DFT results

Task: estimate the MACE-MPA-0 (machine-learned potential) result for InGa₂AlO₆ in No. 146 (remark: without LO-TO splitting).
Answer: highest Γ-point phonon frequency 650 cm-1

Task: estimate the PET-MAD-S 1.6 (machine-learned potential) result for CdHg2Zn2S5 in Imm2.
Answer: atomic volume 23.1 Å^3/atom